Calculated properties

When Mg3PdAg (Cmcm, #63) is calculated with r2SCAN meta-GGA, the color coordinate L* is 85, the CIELAB red-green coordinate a* is -1, the b* (CIELAB color) is 0.00 and the C* is 1.

When Tl2NpF6 (Cmcm, #63) is calculated with r2SCAN+U, the energy above the convex hull is 0.0 meV/atom and the density is 8.04 g/cc.

When Ba2CaZn6 (P6/mmm, #191) is calculated with r2SCAN meta-GGA, the V/N is 26.3 Å³ per atom.

We ran r2SCAN+U on FrMgFeF6 (Imma, #74) and found that its EFG tensor eigenvalue V_zz for Fe is 4.27 ×10²¹ V/m² and its Fe-site field-gradient asymmetry parameter is 0.11.